We ran r2SCAN+SOC on a neutral Nb-on-W antisite (next to 2 Nb, 2 Ta and 4 W) in ordered Ta0.6Nb0.4W [P2/m, #10] (40-atom simulation cell, with respect to the elemental phases) (remark: doubtful: it includes the strain energy of another functional's geometry) and found that its formation energy is 0.15 eV.
When neutral H in an interstitial position in ordered Sc0.625In0.25Al0.125N [P2/m, #10] (32-atom simulation cell, with respect to the elemental phases) is calculated with PET-OMat-S+D3(BJ) (machine-learned potential), the formation energy is 0.92 eV.
We ran HSE06 on neutral B in an interstitial position in Nb5SrO8 [P4/m, #83] (28-atom simulation cell, with respect to the elemental phases) (remark: doubtful: it includes the strain energy of another functional's geometry) and found that its formation energy is -0.18 eV.
When a neutral Zn-on-Mg antisite (site 1 of 2) in Zn4Mg2SeTe5 [P3m1, #156] (36-atom simulation cell, with respect to the elemental phases) is calculated with r2SCAN, the formation energy is 0.93 eV.
When a neutral vacancy on the Te sublattice (site 3 of 4) in Ga5CuTe8 [C2, #5] (42-atom simulation cell, with respect to the elemental phases) is calculated with r2SCAN, the formation energy is 1.99 eV.
When a neutral vacancy on the Se sublattice (next to 3 W) in W3TaS4Se4 [Pmm2, #25] (24-atom simulation cell, with respect to the elemental phases) is calculated with rev-vdW-DF2, the formation energy is 3.24 eV.
When a neutral H interstitial in CrIr2Zn [P4/mmm] (32-atom cell, from the pure elements) is calculated with PBEsol, the formation energy is 0.12 eV.
We ran r2SCAN on a neutral Pt-on-Ga antisite (site 3 of 3) in Y2Pt3CuGa4 [P-4m2] (30-atom cell, from the pure elements) and found that its formation energy is 0.57 eV.
When a neutral vacancy on the Al sublattice (14-fold site) in Al3Co2Mn [P4/mmm, #123] (24-atom simulation cell, with respect to the elemental phases) is calculated with PET-OMat-S (machine-learned potential), the formation energy is 2.94 eV.
When a neutral Fe-on-Mo antisite (8-fold site) in FeMo3V4 [P4/mmm, #123] (32-atom simulation cell, with respect to the elemental phases) is calculated with SevenNet-0 (machine-learned potential), the formation energy is 0.54 eV.
When a neutral vacancy on the In sublattice in In2ZnRh2 [P4/mbm, #127] (30-atom simulation cell, with respect to the elemental phases) is calculated with r2SCAN+rVV10+SOC (remark: doubtful), the formation energy is 2.09 eV.
We ran r2SCAN on a neutral vacancy on the Pt sublattice (site 1 of 3) in NiPt4Ba2Ge3 [P-4m2, #115] (30-atom simulation cell, with respect to the elemental phases) and found that its formation energy is 1.37 eV.
We ran SevenNet-l3i5 (machine-learned potential) on a neutral Pd vacancy (site 3 of 3) in Pd3NiGe4 [Pm] (32-atom cell, from the pure elements) and found that its formation energy is 1.49 eV.
When a neutral Ru-on-Ga antisite in Heusler GaRu2V (32-atom simulation cell, with respect to the elemental phases) is calculated with r2SCAN+SOC, the formation energy is 2.85 eV.
When a neutral Al-on-W antisite (14-fold site) in AlW4Nb5 [P4/mmm, #123] (40-atom simulation cell, with respect to the elemental phases) is calculated with r2SCAN, the formation energy is -0.07 eV.
When a neutral Au-on-Al antisite (next to 2 Al) in Al3AuLa3 [C2/m, #12] (42-atom simulation cell, with respect to the elemental phases) is calculated with PBEsol, the formation energy is -0.64 eV.